Simulation summary

PBEsol+DMFT predicts that a (0 1 0) slab of Co₃Si (space group No. 63) (t_film = 7.3 Å) has a largest persistent d-electron local moment in the paramagnet of 1.679 Bohr magnetons and a maximum short-time (τ = 0) d-shell moment of 1.877 Bohr magnetons.

HSE06 predicts that Al₅AsSb₄ (space group No. 82) has a theoretical largest energy gap near the Fermi level of 1.824 eV and a theoretical E_LUMO − E_HOMO of 1.824 eV.

SCAN+rVV10 predicts that a Ga_In× center (site 1 of 4) in Ga₂In₄Se₅S (space group No. 156) (36-atom cell, μi = μi(pure element)) (remark: doubtful: it includes the strain energy of another functional's geometry) has a defect formation energy of 0.0 eV.

mTASK gives a V_O× center in NiSrTeO₆ (space group No. 149) (27-atom supercell) a net spin magnetic moment per cell of 4 Bohr magnetons and a largest atomic spin magnetic moment of 2.099 Bohr magnetons.

r2SCAN gives a (0 1 0) slab of Y₆AsSe₅ (space group No. 12) (t_film = 6.0 Å) an average nearest-neighbor distance ⟨dNN⟩ of 2.813 angstrom, a slab thickness between the outermost nuclei of 4.215 angstrom and a shortest interatomic distance d_min of 2.737 angstrom.

HSE06 predicts that the (110) surface of NbCrN (space group P4/nmm) (10.6 Å film) has a theoretical energy gap of 0.0 eV.

PBEsol predicts that a Cd_Sn center in Sn₄CuRu (space group No. 69) (on 1 of 16 sublattice sites) has a density of states N(E) averaged over approximately EF ± 0.4 eV of 0.412 states/eV per atom.

HSE03 gives Fe9Al2In10 (space group C2) a net magnetization of 1.1 μB/atom.